Simulation summary

With BLYP, we obtain for cubic stannous telluride (remark: negative for an imaginary frequency, so the structure is unstable in this method; without LO-TO splitting) a top zone-centre optical mode of -68 cm^-1. When it is measured, the zone-centre TO phonon is 3.2 meV (rock salt, 4 K).